First-principles data

| compound | space group | system | method | static permittivity, as AMSET was given it | polar phonon's effective energy [meV] |
|---|---|---|---|---|---|
| CdP$_2$ | I4$_1$22, #98 | - | phonons at Γ and the response to a field (r2SCAN+rVV10) | 13.3 | 19 |
| CaIn$_2$P$_2$ | P6$_3$/mmc, #194 | - | phonons at Γ and the response to a field (r2SCAN) | 17.1 | 39 |
| Cd$_3$BeTe$_4$ | P$\bar{4}$3m, #215 | - | phonons at Γ and the response to a field (r2SCAN+rVV10) | 10.2 | 21 |
| HgZn$_2$Te$_3$ | Cc, #9 | - | phonons at Γ and the response to a field (r2SCAN) | 13.8 | 16 |
| Sc$_3$InSe$_6$ | R3, #146 | - | phonons at Γ and the response to a field (r2SCAN) | 23.5 | 31 |
| ordered CdTe$_{0.25}$Se$_{0.75}$ | P$\bar{4}$3m, #215 | temperature: 300, carriers: electrons, doping: 18 | phonons at Γ and the response to a field (r2SCAN+rVV10) | 10.2 | 24 |
| La$_4$In$_4$O$_{11}$ | P1, #1 | - | phonons at Γ and the response to a field (r2SCAN) | 39.3 | 49 |
| ZrSnSe$_4$ | P$\bar{3}$m1, #164 | temperature: 600, bands: hse06, carriers: electrons, doping: 19 | phonons at Γ and the response to a field (r2SCAN+rVV10) | 27.5 | 27 |